short-circuited MoN(0001)/Hf0.5Zr0.5O2(111)/MoN(0001) capacitor with a polar Pca2_1 film and N-terminated electrodes, 6 cation layers thick, ordered alloy, NiAs-type MoN strained to match the film, abrupt interfaces, single domain, polarization relative to cubic fluorite by r2SCAN+rVV10 (remark: the same calculation in HSE06 missed its lab check; the electrode is strained by up to 5.4%; an electrode reconstructed) -> electron injection barrier at the electrode from which the polarization points away 3.09 eV, n-type Schottky barrier with polarisation pointing towards the interface 2.81 eV, p-type SBH (polarization away from the interface) 1.48 eV, hole SBH at the interface on the head side of the polarization vector 1.76 eV
baddeleyite-type HfO2, Ti atom occupying a Hf lattice site, charge +1, spin 1/2, about C1 symmetry, nucleus: Ti with 7 O at 1.88 to 2.24 Å, part of the defect, 2.07 Å from the atom with the most spin by PBEsol on HSE06 geometries (remark: not checked against measurements) -> C_Q(⁴⁷Ti) 11.9 MHz
the gas-phase dissociative ionization e⁻ + W(CO)4(NH3) → W(CO)4⁺ + NH3 + 2 e⁻ by B2GP-PLYP-D3(BJ)//ωB97X-D3(BJ) (remark: not checked against measurements) -> minimum energy thermochemically required for the reaction at 0 K 9.92 eV
CHC adsorbed on Mo(111), simulation cell of 1.2 nm² in the surface plane by r2SCAN+rVV10//rev-vdW-DF2 -> mean reaction energy per adsorbate for forming the adlayer from CH4(g) and H2(g), at 10.0 nm⁻² 2.59 eV
H-covered Ru(0001) at a coverage of 4.0 H atoms/nm², starting from the clean surface, removal of one surface atom as Ru(g), lateral cell area of 0.76 nm² by RPBE//r2SCAN+rVV10 (remark: not checked against measurements; an upper bound) -> lowest removal energy found among the sites, with any ligands supplied by the surface 7.50 eV
O-site F in amorphous In-Ga mixed oxide ([In]:[Ga] = 2:1), O site with original O–In bond lengths of 2.16, 2.17, 2.25 and 2.30 Å, E_F at the CBM, referenced to ½F2 and ½O2 by DD-PBE0 (remark: a learned potential made the glass; not checked against measurements; one site in one model; may include the glass's own relaxation) -> E^f (q = +1) -0.93 eV
interstitial H in amorphous Ga2O3, 180-atom sample no. 8 by HISS (remark: a learned potential made the glass; not checked against measurements) -> position of the (+1/-1) defect level below the bottom of the conduction band (energetically most favourable site for each charge, hydride centres only at -1) 0.23 eV, CTL (+1/-1) depth from the CBM, most stable site at each charge 0.23 eV
interstitial H near Si3N4-covered polar faces of GaN, 5.4 Å into the GaN from interface 2, the N face, (000-1), of GaN against Si3N4, bonded to 1 Ga + 1 N at charge +1, bonded to 3 Ga at charge -1 by HISS (remark: one site in one model; the same calculation in HSE06 missed its lab check) -> +1/-1 trap level above the GaN valence band edge 3.19 eV
gas-phase reaction [Hf(OMe)4]2 → 2 Hf(OMe)4 by ωB97M(2)//PBE0-D3(BJ) (remark: not checked against measurements) -> Δ_dissH(298 K) 154.3 kJ/mol
MeOH adsorbed on bare anatase TiO2(101), molecular adsorption, coverage 0.86 nm⁻² by r2SCAN+rVV10 -> E_ads (negative for stable adsorption) -1.18 eV
amorphous Si36F8O68 representing fluorosilicate glass (SiOF) with 7 at.% F, one He atom, passing through a ring of 7 Si and 7 O at one periodic cell's bottleneck, centred 2.1 Å from the nearest atom of the undisturbed structure, closest contact 2.37 Å between He of the gas and O of the glass by transition-state theory on r2SCAN+rVV10 (remark: not checked against measurements; the glass is a bond-switching model; uncertain by an order of magnitude or more; a real film may be far more permeable) -> cell-specific log10 permeability (mol/(m s Pa), dilute gas, T = 25 °C) -16.3, cell-specific log10 permeability (mol/(m s Pa), dilute gas, T = 200 °C) -15.1, cell-specific log10 permeability (mol/(m s Pa), dilute gas, T = 400 °C) -14.5, cell-specific log10 permeability (mol/(m s Pa), dilute gas, T = 900 °C) -13.8
reaction of H2O2 with VO(OH)2–OVO(OH)2 (model compound for V2O5) in water that cleaves the V–O linkage but not the reagent's O–O bond, 3 added explicit waters, c(etchant) = 1 mol/L, via initial addition of the new group to the metal by ωB97M-V/SMD//B3LYP-D4 (remark: this method missed its lab check; the change with temperature is unreliable; the metal has fewer neighbors than in many solids, so may react far more easily than its film; the metal may hold too few waters; ωB97M-V's barriers on metals are below measured ones; forms with a further bridge, which can be much lower, were left out) -> ΔG‡ at 80 °C (maximum rise in G from the reactants or any prior minimum) 60.2 kJ/mol, log10 of the Eyring rate constant per bond (s⁻¹) at 80 °C and 1 M etchant 4.0
hafnon (HfSiO4), vacancy–H defect pair (V(Hf)–H(i)), charge -3, atom: O with 1 H at 0.98 Å, 1 Si at 1.64 Å and 1 Hf at 2.25 Å, 1.0 Å from the defect by r²SCAN -> ground-state Bader charge of O -1.49 e, change in O Bader charge relative to the perfect crystal -0.01 e
the gas-phase dissociative ionization e⁻ + SOCl2 → SCl2 + O⁺ + 2 e⁻ by B2GP-PLYP-D3(BJ)//ωB97X-D3(BJ) (remark: not checked against measurements) -> minimum energy thermochemically required for the reaction at 0 K 17.97 eV
amorphous In-Ga-Zn oxide (In:Ga:Zn = 10:1:1), In atom (bonded to 5 O; to 6 O without the defect; 2.31 Å from the defect) at an O vacancy (charge 0; the missing O was bonded to 3 In; nearest metals In at 1.9 Å, In at 2.0 Å, In at 2.3 Å, In at 3.5 Å and In at 3.8 Å) by LAK on r2SCAN geometries (remark: such values missed their lab check, which had only other elements; a learned potential made the glass; it may ionize in a larger cell) -> quadrupole coupling constant C_Q of ¹¹⁵In 163 MHz
P63mc ZnO containing 1.2×10²¹ cm⁻³ of Hf_Zn substitutional defects (2.78% of Zn sites), periodic charge-neutral doping, pristine r2SCAN lattice constants, SOC not included by HSE06 on r2SCAN geometries (remark: this method missed its lab check) -> calculated doping-induced band gap change between the host-like band edges -0.249 eV
O interstitial in 2:1:2 (In:Ga:Zn) amorphous In-Ga-Zn oxide, site hosting a peroxo group at net defect charge 0, with Ga–O (1.98 Å) and In–O (2.24 Å) bonds to one atom and two Zn–O bonds (1.95, 1.99 Å) to the other by HSE06 (relaxed in HSE06) (remark: a learned potential made the glass; not checked against measurements, and a related check on crystals missed; the RPA puts such levels lower in energy; one site in one model) -> trap depth E_c − E_t (0/2-) 0.87 eV
alpha-quartz SiO2 in No. 154, Hf–H defect pair (Hf(Si)–H(i)), total spin moment of 0 μB in the +1 charge state and 1 μB in the 0 charge state by HISS (remark: one charge is never the lowest (negative U)) -> mass-weighted displacement ΔQ between charge states +1 and 0 4.74 amu^½ Å, maximum ionic displacement between the +1 and 0 charge states 0.34 Å
gaseous InMe2(hfac), name: (hexafluoroacetylacetonato)dimethylindium by ωB97M-V//ωB97X-D3(BJ) -> ΔE_relax (cation, neutral geometry → cation geometry) -0.56 eV, energy of the relaxed anion relative to the anion at the neutral geometry -0.56 eV
beta-Si3N4 (0001) (clean surface), surface Si atom (bonded to 3 N, and to Cl of the adsorbate; 0.2 Å below the adsorbate-free surface's top heavy atom) beside reacted SiCl4 (split into Cl3Si (on N and Si) and Cl (on Si)), adsorption density 0.67 nm⁻² by r2SCAN on r2SCAN+rVV10 geometries (remark: the surface is metastable, as it has a lower form; other products may be lower) -> Bader charge on Si in the ground state 3.03 e, atoms-in-molecules (AIM) charge on Si with the core vacancy present and its charge counted 2.84 e
c-Si, Rh on a lattice site, total spin moment of 0 μB in the +1 charge state and 1 μB in the 0 charge state by HISS + one-dimensional multiphonon theory with HSE06 coupling (remark: from an extrapolated curve; other routes probably dominate; such values missed their lab check badly, and real capture can be far faster) -> direct multiphonon electron capture cross-section at 300 K, charge state +1 9.9e-20 cm²
gaseous InCl(NMe3), name: chloro(trimethylamine)indium by ωB97M-V//ωB97X-D3(BJ) -> ΔE_relax (cation, neutral geometry → cation geometry) -0.41 eV
OH-covered wurtzite CoO(0001) (5.7 bridging OH/nm²) as a model for the native oxide on Co, reaction O-H* + Ru(tmm)(CO)3 → O-Ru(CO)3(tmm·H)* (Ru(tmm)(CO)3 = tricarbonyl(trimethylenemethane)ruthenium) at a full inhibitor layer of acetylacetone (enol) (bound by Hacac + OH* → C5H7O2* + H2O; 2.8 per nm²), 10 Pa gas pressure, 1.40 nm² cell by transition-state theory on optB88-vdW//r2SCAN+rVV10 (remark: not checked against measurements; from a constrained structure, not a true saddle; other bonds change too; this method nearly closes the oxide's gap; with estimated vibrations) -> activation energy for reaction out of the adsorbed state from the Arrhenius equation at 250 °C 2.55 eV, log k (base 10, k in s⁻¹) for the surface reaction from the adsorbed state at 250 °C -11.6, decadic logarithm of the reverse reaction rate constant, k in s⁻¹, at 250 °C -6.2, log10 of the reaction probability per impingement at T = 250 °C -23.0
amorphous In-Ga oxide (In:Ga = 1:1), O atom (bonded to 3 In; 3.05 Å from the defect) at an O vacancy holding two H (charge +2; as one H on metal and a hydroxyl; the missing O was bonded to 1 In and 2 Ga; nearest metals Ga at 1.8 Å, Ga at 1.9 Å, In at 2.4 Å, Ga at 3.4 Å and In at 3.8 Å) by r²SCAN (remark: such values missed their lab check; a learned potential made the glass; the sign means little, as η is near 1) -> ¹⁷O quadrupole coupling constant (C_Q) 3.62 MHz, η_Q 0.90
the gas-phase dissociation RuH(PF3)3⁻ → Ru(PF3)3 + H⁻ by ωB97M-V//ωB97X-D3(BJ) (remark: not checked against measurements; a ground state's spin is unsure) -> D(0 K) 4.95 eV
Si2N2O in non-crystalline form, one Kr atom, site: one cell's bottleneck, ring: 6 Si, 5 N, 1 O, center to nearest atom of undisturbed glass: 1.81 Å, shortest contact: Kr–N 2.46 Å by r2SCAN+rVV10 (remark: not checked against measurements; a learned potential made the glass) -> permeation barrier (highest point on the lowest-barrier path through the glass, relative to the free gas) 5.95 eV, percolation barrier for diffusion through the glass, measured from the deepest site 4.55 eV, ΔZPE (permeation barrier) 0.03 eV
the gas-phase ion-pair formation e⁻ + GeCl(OMe) → Ge(OMe)⁺ + Cl⁻ + e⁻ by ωB97M-V//ωB97X-D3(BJ) (remark: not checked against measurements) -> minimum energy thermochemically required for the reaction at 0 K 7.14 eV
otherwise H-covered 4H-SiC(000-1) with bilayer steps, reaction Cl* + H* → HCl(g) (recombinative desorption) at an atom of a step's edge and a top atom bonded to it (Si-Cl and C-H), 2.62 nm² cell by transition-state theory on r2SCAN+rVV10 (remark: this method missed its lab check on barriers; the products lie above the transition state; the saddle may be that of another motion) -> log₁₀ of the first-order rate constant for barrier crossing at 1100 °C, in s⁻¹ 2.0, log₁₀ of the first-order rate constant for barrier crossing at 1350 °C, in s⁻¹ 4.0, log₁₀ of the first-order rate constant for barrier crossing at 1600 °C, in s⁻¹ 5.6
gas-phase oxygen transfer Pt(CH3)2(cod) + N2O → PtO(CH3)2(cod) + N2, cod: 1,5-cyclooctadiene by r2SCAN-D4//ωB97X-D3(BJ) (remark: the same calculation in ωB97M-V missed its lab check on transition metals' reaction enthalpies; a species has a lower, rearranged form) -> enthalpy of reaction at 298 K 58.0 kJ/mol
CO on clean C54-TiSi2(001), molecular adsorption, coverage 0.64 nm⁻² by rev-vdW-DF2 (remark: not checked against measurements; the thin slab distorts; the surface is metastable, as it has a lower form) -> E_ads (negative for stable adsorption) -1.91 eV
reaction SO2Cl2(g) + e⁻ → SO2Cl(g) + Cl⁻(g) by ωB97M-V//ωB97X-D3(BJ) (remark: not checked against measurements) -> minimum energy thermochemically required for the reaction at 0 K -1.02 eV
neutral Ar atom interacting with a neutral Fe atom in vacuum, lowest potential curve found, separated-atom asymptote set to zero by scalar-relativistic MP2 (remark: not checked against measurements) -> pair potential V(r) at r = 1.1 Å 43.59 eV, pair potential V(r) at r = 1.2 Å 29.03 eV, pair potential V(r) at r = 1.4 Å 13.03 eV, pair potential V(r) at r = 1.6 Å 6.365 eV, pair potential V(r) at r = 1.8 Å 3.234 eV, pair potential V(r) at r = 2 Å 1.780 eV